At the r2SCAN+D3(BJ) level, Al₂S₂ClBr in Cm shows a lowest optical phonon at the zone centre (negative if imaginary) of 55.46 cm⁻¹. According to PBEsol, Ir₄MnEr in F-43m (on the lattice of ErMnCo4) has a density of states within about 0.2 eV of the Fermi level of 1.652 states/eV per atom, a spin polarisation near the Fermi level of -44.78 % and a largest spin moment on one atom of 3.564 μB. At the PET-OMat-S+D3(BJ) (machine-learned potential) level, IrKSe₂ in R-3m shows a bulk modulus of 63 GPa. According to SevenNet-l3i5+D3(BJ) (machine-learned potential), Bi₂MgTe₄ in R-3m has a bulk modulus of 37 GPa. At the PET-OMAD-S (machine-learned potential) level, LiGeP in R3m shows a volume of 18 Å³ per atom. At the r²SCAN level, ZnCd₂BeTe₄ in R3m shows a volume of 30 Å³ per atom. At the rMS-RPBEl level, SnLiCo₂ in Fm-3m (on the lattice of Co2FeSn) shows a density of states within about 0.2 eV of the Fermi level of 0.479 states/eV per atom, a mean Fermi velocity of 4.772 10⁵ m/s and a largest spin moment on one atom of 0.000 μB. At the WC level, ScZrRuCo in P4mm (+2.4% biaxial strain in the (100) plane, other dimensions held) shows a density of states within about 0.2 eV of the Fermi level of 0.451 states/eV per atom and a mean Fermi velocity of 3.243 10⁵ m/s. According to PET-OMat-S (machine-learned potential), PdCoSi₂ in Pmc2₁ has a lowest optical phonon at the zone centre (negative if imaginary) of 113.9 cm⁻¹. At the HSE06 level, RhLaMgSi₂ in I-4m2 shows a formation energy of -0.8 eV per atom. At the PBEsol level, Rh₂Mn₂YLaP₄ in C222 shows a lowest optical phonon at the zone centre (negative if imaginary) of 93.66 cm⁻¹. At the r2SCAN+rVV10 level, V₂W₂CN₃ in Pm shows a computed band gap of 0.0 eV. At the PBEsol level, Li₂Ni₃Ba in P6/mmm (on the lattice of BaNi3Zn2) shows a net magnetic moment of 0.0 μB per atom. According to SevenNet-0 (machine-learned potential), ReRbCl₆ in R-3 (-1% biaxial strain in the (10-10) plane) has a volume of 30 Å³ per atom. According to HSE06+D3(BJ), NbGeSe in P4/nmm has a computed band gap of 0.0 eV. At the PBEsol level, BiSrBaBr in R-3m shows a volume of 41 Å³ per atom.